DFT results

Task: estimate the r²SCAN result for Ti3AsN in Cmcm.
Answer: ωp 2.77 eV, square root of the mean-square Fermi velocity 2.97 ×10⁵ m/s, product of electrical resistivity ρ and carrier mean free path λ 20.8 ×10⁻¹⁶ Ω m², ħω_p,min 2.18 eV, plasma frequency along the direction where it is highest 3.18 eV and ρλ along the most favorable axis 16.4 ×10⁻¹⁶ Ω m²

Task: estimate the r²SCAN result for Ni14IrSn in Amm2.
Answer: Sn 5p orbital occupancy per atom 3.0 and mean energy of the filled tin 5p states measured from the Fermi level -5.10 eV

Q: What does r2SCAN+rVV10 shifted to the HSE06 gap give for CsMnNpS3 in P21/m?
A: The static refractive index n(0) is 2.33, the high-frequency dielectric constant ε∞ is 5.43, the index of refraction at 589 nm is 2.64, the long-wavelength birefringence is 0.434, the refractive-index anisotropy at 589 nm is 1.128 and the threshold energy for direct absorption of 1 per micrometer is 1.81 eV.

Q: What does HSE06 give for AuCOCl in Cmcm?
A: The calculated direct band gap is 3.80 eV, the calculated Eg^SOC is 3.06 eV and the calculated lowest direct bandgap including spin-orbit interaction is 3.61 eV.

Task: estimate the r2SCAN+rVV10 shifted to the HSE06 gap result for GaTeSe2 in P1.
Answer: static refractive index n(0) 2.95, high-frequency dielectric constant ε∞ 8.68, index of refraction at 589 nm 3.38, long-wavelength birefringence 0.568, refractive-index anisotropy at 589 nm 0.889 and threshold energy for direct absorption of 1 per micrometer 1.67 eV

Task: estimate the r²SCAN result for Sr3TaO6 in C2/m.
Answer: magnetization M 0.10 μB per atom

Task: estimate the r²SCAN result for VCoB in Cmcm.
Answer: magnetization M 0.58 μB per atom

Task: estimate the r2SCAN+U result for CsSn2VF8 in P-1.
Answer: electric field gradient Vzz at Cs 14.3 ×10²¹ V/m², asymmetry parameter of the electric field gradient at Cs 0.83, Cs quadrupolar coupling constant CQ (absolute value) 1.19 MHz, highest ν_NQR(Cs) 0.236 MHz, electric field gradient Vzz at Sn -24.1 ×10²¹ V/m² and asymmetry parameter of the electric field gradient at Sn 0.38

Task: estimate the r2SCAN+rVV10 result for Y4Cu3Bi8 in P-4m2.
Answer: D_calc 9.60 g cm⁻³

Q: What does r2SCAN+rVV10 give for RaSr2S3 in P-3m1?
A: The me* is 0.45 m_e.

Q: What does r²SCAN give for Ca5AuSi2 in I4/mcm?
A: The average volume per atom is 27.3 Å3/atom.

Q: What does r2SCAN+rVV10 give for AuV2Te6 in C2/m?
A: The Au 5d orbital occupancy per atom is 9.6, the mean energy of the filled gold 5d states measured from the Fermi level is -4.24 eV, the V 3d orbital occupancy per atom is 3.9, the mean energy of the filled vanadium 3d states measured from the Fermi level is -1.37 eV, the Te 5s orbital occupancy per atom is 1.9 and the mean energy of the filled tellurium 5s states measured from the Fermi level is -11.18 eV.

Q: What does r2SCAN+U give for Ga2Cr4O9 in P-3c1?
A: The electric field gradient Vzz at Ga is 1.29 ×10²¹ V/m², the asymmetry parameter of the electric field gradient at Ga is 0.00, the Ga quadrupolar coupling constant CQ (absolute value) is 5.32 MHz and the highest ν_NQR(Ga) is 2.66 MHz.

Q: What does r2SCAN+U+rVV10 give for V3BrCl7 in Cm?
A: The shortest V–Cl distance is 2.35 Å and the shortest V–Br distance is 2.60 Å.

Task: estimate the r²SCAN result for Rb2PtF8 in C2/m.
Answer: ΔHf -1.93 eV/atom

Task: estimate the HSE06 result for RaCaFe4O8 in P-31m.
Answer: calculated bandgap 4.70 eV

Q: What does r²SCAN give for Y13Mg2 in P-1?
A: The C11 is 69.7 GPa, the C12 is 25.8 GPa, the C13 is 20.8 GPa, the C22 is 77.2 GPa, the C23 is 20.4 GPa and the C33 is 77.6 GPa.

Q: What does r²SCAN give for Cu2Ag2Zn3 in C2/m?
A: The unscreened Drude plasma energy is 8.69 eV, the lowest principal unscreened plasma frequency is 8.01 eV, the lowest plasmon energy is 10.05 eV, the quasi-static Q_LSPR (−ε1/ε2) at 633 nm is 2.6, the absorptance averaged over the solar spectrum in the opaque limit is 18 % and the luminous transmittance T_lum for a 10 nm thin film is 41 %.

Q: What does r2SCAN+U+rVV10 give for InSn2VCl8 in P-1?
A: The ΔHf is -1.21 eV/atom.

Task: estimate the r2SCAN shifted to the HSE06 gap result for Ba5Ti2N6 in P-1.
Answer: static refractive index n(0) 2.50, high-frequency dielectric constant ε∞ 6.26, index of refraction at 589 nm 2.71, long-wavelength birefringence 0.075, refractive-index anisotropy at 589 nm 0.091 and threshold energy for direct absorption of 1 per micrometer 2.61 eV

Task: estimate the r2SCAN+rVV10 result for C12H8CuN5S2 in P-1.
Answer: ΔHf 0.10 eV/atom

Q: What does r2SCAN+rVV10 shifted to the HSE06 gap give for C9H16O3 in P21?
A: The static refractive index n(0) is 1.56, the high-frequency dielectric constant ε∞ is 2.45, the index of refraction at 589 nm is 1.58, the long-wavelength birefringence is 0.051, the refractive-index anisotropy at 589 nm is 0.054 and the Abbe value is 71.

Task: estimate the r2SCAN+rVV10 result for CsTl2SbBr6 in R3.
Answer: hole effective mass mh* in the (001) plane 2.4 m_e and c-axis hole effective mass 8.7 m_e

Q: What does r²SCAN give for Ba2Ag4In3Sn in P-4m2?
A: The calculated Eg^SOC is 0.00 eV.

Q: What does r2SCAN+U+rVV10 give for SnV2Br6 in C2/m?
A: The electric field gradient Vzz at Sn is 3.65 ×10²¹ V/m², the asymmetry parameter of the electric field gradient at Sn is 0.85, the electric field gradient Vzz at V is 0.50 ×10²¹ V/m², the asymmetry parameter of the electric field gradient at V is 0.85, the V quadrupolar coupling constant CQ (absolute value) is 0.626 MHz and the highest ν_NQR(V) is 0.124 MHz.

Task: estimate the r²SCAN result for Ca3MgAl8 in R3m (remark: metallic, and in good metals electrons carry most of the heat).
Answer: K/G 1.68, longitudinal sound velocity vL 6.77 km/s, transverse sound velocity 3.90 km/s, vm 4.33 km/s, Debye temp. 470 K and lower limit of lattice thermal conductivity 1.1 W m⁻¹ K⁻¹

Q: What does r²SCAN give for Mn2PdS4 in Fd-3m?
A: The shortest Pd–S distance is 2.34 Å and the shortest Mn–S distance is 2.40 Å.

Q: What does r²SCAN give for Ba3Rh(CN)3 in P63/m?
A: The electron DOS effective mass is 0.79 m_e, the CB effective density of states at 300 K is 1.8e+19 cm⁻³, the energy of the next conduction band above the lowest one is 0.55 eV, the effective mass (holes) is 1.7 m_e, the mh* (DOS) is 4.8 m_e and the valence band effective density of states Nv at 300 K is 2.6e+20 cm⁻³.

Task: estimate the r²SCAN result for RhAg2Zn5 in I4/mmm.
Answer: shortest Rh–Zn distance 2.64 Å, minimum Zn–Zn interatomic distance 2.64 Å and shortest Ag–Zn distance 2.72 Å

Q: What does HSE06 give for NiAl2S4 in P4122?
A: The calculated direct band gap is 2.82 eV.

Q: What does r²SCAN give for SrAu in Cmcm?
A: The C11 is 60.1 GPa, the C12 is 27.7 GPa, the C13 is 35.2 GPa, the C22 is 69.4 GPa, the C23 is 32.9 GPa and the C33 is 66.5 GPa.

Q: What does r²SCAN give for CaBe2Ge2-type CeIr2Si2?
A: The ΔHf is -1.13 eV/atom.